DFT results

crystal & system & functional & remark & result \\
\hline
Co(SiF3)(CO)4 as a crystalline solid & molecular crystal, space group Cmce, 4 formula units per primitive cell & r²SCAN+rVV10//rev-vdW-DF2 & the same calculation in rev-vdW-DF2 missed its lab check on differences between like compounds; melting and decomposition are ignored & log10 of the vapor pressure in Pa (-75 °C) -3.2; log10 of the vapor pressure in Pa (-25 °C) 0.5; log10 of the vapor pressure in Pa (25 °C) 3.0; sublimation temperature at a vapor pressure of 1 Torr 279 K \\
adsorbed methanol (MeOH) on the bare (110) facet of GaAs & coverage 0.74 per nm², intact & r²SCAN+rVV10 & - & net Bader charge on the adsorbate 0.01 e; vacuum level shift on adsorption -0.53 eV \\